DFT results

- clean Ir(111), surface Ir atom (bonded to 9 Ir, and to Cl and Mo of the adsorbate; 0.1 Å above the adsorbate-free surface's top heavy atom) beside the adsorbed product of the step MoO2Cl2 → MoOCl2* + O*, adsorption density 0.98 nm⁻²: r2SCAN on r2SCAN+rVV10 geometries (remark: the product may have lower forms) ground-state Bader charge of Ir -0.04 e, final-state Bader charge of Ir, including the core-hole charge -0.19 e